| Formula | Space group | Theory | Mass per unit volume [g cm⁻³] | E_hull (compound itself excluded from the hull) [meV atom⁻¹] | Cohesive energy [eV per atom] | N(E_F) [per eV per atom] |
|---|---|---|---|---|---|---|
| rhombohedral Al3Ca2Li | R-3m, no. 166 | r²SCAN | 2.13 | 6 | 3.03 | 0.54 |